* Rb$_2$Pt$_3$Se$_4$ (rubidium platinum selenide) (Fmmm), K incorporated on the Rb sublattice, 1-in-8 replacement: HSE substitution energy 0.11 eV